Simulation summary

Compound  Symmetry  Method  Mean Bader charge (Rb) [e]  Mean Bader charge (Au) [e]  Mean Bader charge (Sb) [e]  Mean Bader charge (P) [e]
Au2PRb4Sb  Amm2, #38  r²SCAN+rVV10  0.74  -0.62  -0.81  -0.92